Computed values

formula  symmetry  case  method  remark  result
HZO  Pc  complex formed by Zr-site Y and Zr-site La, polar orthorhombic, layer-by-layer Hf/Zr ordering on (001), defect charge 0  r²SCAN  -  Bader charge of O (one atom 1.7 Å from the defect's centre) -0.74 e; Bader charge of O (one atom 1.9 Å from the defect's centre) -1.33 e; Bader charge of O (one atom 2.3 Å from the defect's centre) -1.31 e; Bader charge of O (mean over 2 atoms 2.7 Å from the defect's centre) -1.35 e; Bader charge of O (one atom 2.8 Å from the defect's centre) -1.33 e; Bader charge of O (one atom 3.0 Å from the defect's centre) -0.76 e
Nb  Im-3m  In on Nb's site at the 1/2⟨111⟩ edge dislocation, Burgers vector 1/2⟨111⟩, line along ⟨112⟩, glide plane (110), one defect per 8.0 Å of line  GGA-PBEsol  -  distance from In to its nearest atom (in the bulk) 2.92 Å; Löwdin charge of In (in the bulk) -0.77 e
reaction MoO2(acac)2* + O* → MoO2(acac)* + CH3C(O)2CHC(CH3)O* on Mo(110) precovered with 4.6 O per nm²  -  1.75 nm² cell, acac: acetylacetonate  optB88-vdW//rev-vdW-DF2  the same calculation in rev-vdW-DF2 missed its lab check on clean surfaces' barriers; the barrier may be too high, as the path starts above the reactants' lowest state; the path may rise further; only an estimate, as no saddle converged  activation barrier from the separately adsorbed reactants 2.89 eV
H interstitial (H_i) near the interface, o-Hf0.5Zr0.5O2(100) on a-Al2O3  -  0.9 Å into the orthorhombic Hf0.5Zr0.5O2 from interface 2, bonded to 1 O at charge +1, bonded to 1 Al + 1 Hf + 1 Zr at charge -1, Fermi level at the VBM of orthorhombic Hf0.5Zr0.5O2, against H2 molecules  r²SCAN  one site in one model; the H stays a proton, with its electrons on the stack's own atoms; not checked against measurements  formation energy (charge 0) 2.30 eV